Simulation summary

[HSE06 ΔSCF on r2SCAN+rVV10 geometries] β-Si₃N₄(0001) (6.0 NH₂/nm², 6.0 NH/nm²), surface N atom (bonded to 2 H and Si, and to Al of the adsorbate; donating an H bond to N; level with the adsorbate-free surface's top heavy atom) beside intact adsorbed AlHMe2, coverage 0.67 per nm² (remark: its lab check passed, but had no case like this): N 1s binding energy (referenced to the vacuum level of the adsorbate-free surface, calibrated to one measured line) = 402.88 eV, binding energy offset of the nitrogen 1s photoemission peak from the substrate's own peak = 2.44 eV